{"compound": "atomic F on the Al-terminated NiAl(100) surface", "system": "1.5 F atoms/nm², most stable site", "method": "RPBE on rescaled rev-vdW-DF2 geometries", "remark": "the same calculation in rev-vdW-DF2 missed its lab check on pure metals; the clean slab may be magnetic", "E_ads of F vs. HF(g) − ½ H₂(g), negative if exothermic [eV]": -2.04}
{"compound": "one Ar atom on free-standing graphene with a four-atom hole (one C and its three neighbours)", "method": "HSE06-D3(BJ) on r2SCAN+rVV10 geometries", "remark": "r2SCAN+rVV10 missed its lab check on the few such cases measured", "physisorption binding energy E_b (negative for a bound state) [eV]": -0.095}
{"compound": "atomic B on the Ni-terminated δ-Ni2Si(100) surface", "system": "axes b < a < c, 1.9 B atoms/nm², most stable site", "method": "BEEF-vdW on rescaled rev-vdW-DF2 geometries", "remark": "the same calculation in rev-vdW-DF2 missed its lab check on pure metals; the clean slab may be magnetic", "reaction energy ΔE of BH₃(g) → B(ads) + 3/2 H₂(g) (ΔE < 0 exothermic) [eV]": -0.20}
{"compound": "P_ad on the (100) face of Mo", "system": "1.3 P atoms/nm², most stable site", "method": "rev-vdW-DF2", "remark": "this method missed its lab check on pure metals", "reaction energy ΔE of PH₃(g) → P(ads) + 3/2 H₂(g) (ΔE < 0 exothermic) [eV]": -3.40}
{"compound": "P adatom on the Sc-terminated ScSi(010) surface", "system": "axes c < a < b, 1.7 P atoms/nm², most stable site", "method": "RPBE on rescaled rev-vdW-DF2 geometries", "remark": "the same calculation in rev-vdW-DF2 missed its lab check on pure metals", "reaction energy ΔE of PH₃(g) → P(ads) + 3/2 H₂(g) (ΔE < 0 exothermic) [eV]": -1.58}
{"compound": "clean InAs(110)", "system": "reaction InCl(g) → InCl* (adsorption of a growth species), 1.57 nm² cell", "method": "RPBE//r2SCAN+rVV10", "remark": "not checked against measurements", "energy of adsorption (negative when energetically favourable) [eV]": -0.53}
{"compound": "Cl_ad on the (10-10) face of Ru", "system": "1.4 Cl atoms/nm², most stable site", "method": "rev-vdW-DF2", "remark": "this method missed its lab check on pure metals", "E_ads of Cl vs. HCl(g) − ½ H₂(g), negative if exothermic [eV]": -1.73}
{"compound": "clean (110)-oriented GaSb surface", "system": "reaction GaCl(g) → GaCl* (adsorption of a growth species), 1.58 nm² cell", "method": "rev-vdW-DF2//r2SCAN+rVV10", "remark": "not checked against measurements", "energy of adsorption (negative when energetically favourable) [eV]": -1.11}
{"compound": "adsorbate-free AlAs(110)", "system": "reaction Sb2(g) → Sb2* (adsorption of a growth species), 1.36 nm² cell", "method": "rev-vdW-DF2//r2SCAN+rVV10", "remark": "not checked against measurements", "binding energy of the adsorbate (negative if bound) [eV]": -1.84}
{"compound": "atomic H on the FM Ni(100) surface", "system": "1.8 H atoms/nm², most stable site", "method": "BEEF-vdW on rescaled rev-vdW-DF2 geometries", "remark": "the same calculation in rev-vdW-DF2 missed its lab check on pure metals", "E_ad of H with μ_H = ½ E(H₂) (gas-phase molecule, E_ad < 0 exothermic) [eV]": -0.27}
{"compound": "one HCl molecule on free-standing monolayer h-BN with a triangular 16-atom hole (ten B and six N) whose 12 rim atoms are replaced by O", "system": "the relaxed defect's two sides differ, and one is called the upper", "method": "RPBE-D3(0) on r2SCAN+rVV10 geometries", "remark": "r2SCAN+rVV10 missed its lab check on the few such cases measured", "upper-side physisorption binding energy, negative if binding is favourable [eV]": -0.310}